First-principles data

Q: What does r2SCAN give for Si3C (space group P-4m2, No. 115) (+1.2% isotropic strain within the (001) plane) (remark: without LO-TO splitting)?
A: The highest zone-center phonon is 618 cm⁻¹.

Task: estimate the PBEsol result for VS2 (space group Pa-3, No. 205) (+2% isotropic strain within the (001) plane).
Answer: magnetic moment 0.47 μB per atom

Q: What does PBEsol give for CsLaTi2Se6 (space group P-6m2) (on the lattice of CsLaZr2Se6)?
A: The mean distance to the nearest neighbour is 2.759 Å and the mean distance from the Ti site to its 6 nearest neighbours is 2.574 Å.

Task: estimate the rSCAN result for ScGa2AlO6 (space group P4/mmm) (at 3 GPa).
Answer: density of states within about 0.2 eV of the Fermi level 0.529 states/eV per atom

Task: estimate the PET-OMat-S (machine-learned potential) result for WTa7 (space group P2/m).
Answer: lowest optical phonon at the zone centre (negative if imaginary) 61.99 cm⁻¹

Task: estimate the PBE+D3(BJ) result for Bi3Te2Se (space group P3m1, No. 156) (-3% [1-100] uniaxial strain).
Answer: computed band gap 0.00 eV

Q: What does PBE give for Sc2TaNbO8 (space group P2) (-2.25% uniaxial strain along [001])?
A: The computed band gap is 3.74 eV.

Task: estimate the GFN1-xTB (tight binding) result for NiSi2 (space group Fm-3m, No. 225) (pressurized to 16 GPa) (remark: without LO-TO splitting).
Answer: highest zone-center phonon 293 cm⁻¹